Simulation summary

According to r2SCAN meta-GGA, La7Rh2Te2 [Cm] has a mean Bader charge (La) of 0.99 e, a mean Bader charge (Rh) of -2.05 e and a mean Bader charge (Te) of -1.42 e.
At the r2SCAN+rVV10 level, LiHgBr3 [Cmc2_1] shows a theoretical band gap of 2.2 eV.
At the r2SCAN meta-GGA level, nickel antimony sulfide [P2_1/c] shows a nearest neighbours (Ni–S) of 2.32 Å and a nearest neighbours (Sb–S) of 2.55 Å.
According to r2SCAN meta-GGA, Ti8O2N3 [C2/m] has a mean Bader basin volume (Ti) of 11.8 Å³, a mean Bader basin volume (O) of 10.2 Å³ and a mean Bader basin volume (N) of 11.3 Å³.
According to r2SCAN+rVV10, C6H10Cu2N20 [P2_1/c] has a density of 2.08 g/cm³.
According to r2SCAN meta-GGA, YFeSn3 [Cmmm] has an electrons per atom (filled shells, Y 4d) of 2.1, a band centre from the Fermi level (filled shells, Y 4d) of -2.30 eV, an electrons per atom (filled shells, Fe 3d) of 6.9, a band centre from the Fermi level (filled shells, Fe 3d) of -2.33 eV, an electrons per atom (filled shells, Sn 5s) of 1.4 and a band centre from the Fermi level (filled shells, Sn 5s) of -7.83 eV.
At the r2SCAN meta-GGA level, Nb3FeB7 [Cmcm] shows a volume of 9 Å³/atom.
According to r2SCAN meta-GGA, LaCuAsO [P4/nmm] has a width of hyperbolic range of 0.71 eV and a mean interband ε2 from 800 to 2500 nm of 3.5.
At the r2SCAN meta-GGA level, K2S2O7 [C2/c] shows an elastic constant (C44) of 11.7 GPa, an elastic constant (C55) of 11.4 GPa, an elastic constant (C66) of 9.0 GPa, an elastic constant (C15) of -8.1 GPa, an elastic constant (C25) of -6.6 GPa and an elastic constant (C35) of 0.0 GPa.
According to r2SCAN meta-GGA, KNaGeO3 [Pna2_1] has an energy above hull of 0.0 meV/atom, a cohesive energy of 4.33 eV/atom and a density of 3.47 g/cm³.
According to r2SCAN meta-GGA, Ca2InRh3O8 [R3m] has an electron density of states mass of 1.6 m_e, an effective density of conduction states at 300 K of 4.9e+19 per cm³, a distance to the next conduction band of 0.61 eV, a hole mass of 4.4 m_e, a hole density of states mass of 7.3 m_e and an effective density of valence states at 300 K of 4.9e+20 per cm³.
At the r2SCAN shifted to the HSE06 gap level, CaAuScS3 [Cmcm] shows a refractive index at 589 nm (along a) of 2.53, a refractive index at 589 nm (along b) of 2.51 and a refractive index at 589 nm (along c) of 2.91.